Calculated properties

| crystal | system | theory | remark | result |
|---|---|---|---|---|
| SiHF(ads) on Si-terminated MoSi2(112), tetragonal phase | - | RPBE//rev-vdW-DF2 | the same calculation in rev-vdW-DF2 missed its lab check | E_f [HF(g)/SiH4(g)/H2(g) reference] -1.17 eV |
| ruthenium interstitial in amorphous TiO2 | net charge +2, Fermi energy at midgap, cell average over ground-state sites | HSE06 on r2SCAN geometries | not checked against measurements; a learned potential made the glass | formation energy with μ_Ru set to the energy of an isolated Ru atom -5.81 eV |
| gas-phase reaction Ge(OiPr)4 → GeH(OiPr)3 + Me2CO | - | ωB97M-V//PBE0-D3(BJ) | not checked against measurements | enthalpy of activation, ΔH‡, at T = 298 K for one step 241.0 kJ mol⁻¹; single-step barrier height in Gibbs free energy at 298 K and 1 bar 243 kJ mol⁻¹; single-step barrier height in Gibbs free energy at 500 K and 1 bar 243 kJ mol⁻¹; single-step barrier height in Gibbs free energy at 700 K and 1 bar 243 kJ mol⁻¹ |
| a-Ga-Zn-O (cation ratio Ga:Zn = 5:1) | Zn atom (bonded to 4 O; 3.60 Å from the defect) at an O vacancy (charge 0; the missing O was bonded to 3 Ga; nearest metals Ga at 1.5 Å, Ga at 1.9 Å, Ga at 2.5 Å, Ga at 3.1 Å and Ga at 3.5 Å) | HSE06 on r2SCAN geometries | such values missed their lab check; a learned potential made the glass | ⁶⁷Zn quadrupolar coupling constant C_Q 38.2 MHz |
| sapphire (aluminium oxide) | point defect Cu_Al, charge 0, spin 1, about C3 symmetry, nucleus: Al with 6 O at 1.84 to 1.98 Å, 3.24 Å from the atom with the most spin, mean of 3 alike | r2SCAN on HSE06 geometries | the isotropic part lacks core polarization | ²⁷Al isotropic hyperfine coupling constant -1.80 MHz; ²⁷Al dipolar hyperfine coupling b (A∥ = a_iso + 2b) 0.46 MHz |
| the reaction cyclo[CH2CH2CH2CH2CHCH]* → cyclo[CH2CH2CH2CHCHCH]* + H* on Si-terminated Mo3Si(110) | - | harmonic transition-state theory on r2SCAN+rVV10//rev-vdW-DF2 | the same calculation in rev-vdW-DF2 missed its lab check on barriers | log10 of the forward rate constant in s⁻¹ at 200 °C 8.0; log10 of the forward rate constant in s⁻¹ at 300 °C 8.6; log10 of the forward rate constant in s⁻¹ at 400 °C 9.0; log10 of the site-normalized backward rate constant in s⁻¹ at unit coverages, 300 °C 8.1; log10 of the reactive uptake coefficient per gas-surface collision at T = 300 °C -2.1 |
| α-cristobalite SiO2(101) with 4.9 single silanols per nm² | band of the Si-O stretch of O bonded to Mo and Si (one mode per cell) at the reacting site after the step O-H* + Mo(NtBu)2(NMe2)2 → O-Mo(NtBu)2(NMe2)* + HNMe2, 1.6 nm² cell | DFT (PBEsol) | such values missed their lab check in r2SCAN+rVV10; the product may have lower forms | harmonic frequency 1035 1/cm |
| the reaction cyclo[C(CH2CH2)CHCHCHCH]* → cyclo[C(CHCH2)CHCHCHCH]* + H* on Ru(10-11) | - | harmonic transition-state theory on optB88-vdW//rev-vdW-DF2 | the same calculation in rev-vdW-DF2 missed its lab check on barriers | log10 of the forward rate constant in s⁻¹ at 200 °C 11.2; log10 of the forward rate constant in s⁻¹ at 300 °C 11.5; log10 of the forward rate constant in s⁻¹ at 400 °C 11.8; log10 of the site-normalized backward rate constant in s⁻¹ at unit coverages, 300 °C 4.1 |
| 1L CuInP2S6 (CuInP2S6 structure type) | in a form that is antipolar, with alternate rows of cells reversed, on the polar form's lattice | DFT (PBEsol) | not checked against measurements | energy relative to the polar phase -22.2 meV per 10-atom cell |
| gaseous ZrCp(NMe2)2 | name: (cyclopentadienyl)bis(dimethylamido)zirconium | ωB97X-D3(BJ) | - | length of the shortest bond between central Zr and ligand C 2.480 Å; max. central atom-ligand distance d(Zr-C) 2.540 Å; length of the shortest bond between central Zr and ligand N 2.043 Å; max. central atom-ligand distance d(Zr-N) 2.066 Å; min ∠(Cp–Zr–N) 120 °; greatest angle between the Zr–Cp and Zr–N vectors 121 ° |
| H2O impurity (one molecule, intact or as two OH) in underdense amorphous InGaZnO4 (4.75 g/cm³) | at a site beside a void where it rests at charge 0 as two hydroxyls, with O bonded to Ga at 1.84 Å, In at 2.45 Å, and O bonded to Zn at 1.92 Å, In at 2.25 Å | HSE06 hybrid DFT | a learned potential made the glass; not checked against measurements, and a related check on crystals missed; one site in one model | energy difference ΔE (two hydroxyls minus intact molecule) -0.36 eV |
| gaseous CoCl2(PMe3) | name: dichloro(trimethylphosphine)cobalt | ωB97M-V//ωB97X-D3(BJ) | - | cobalt 3d content of the orbital containing the added electron in the relaxed negative ion 89 %; chlorine 3p content of the orbital containing the added electron in the relaxed negative ion 4 %; r.m.s. radius of the attached electron's orbital in the geometry-optimised anion 1.1 Å |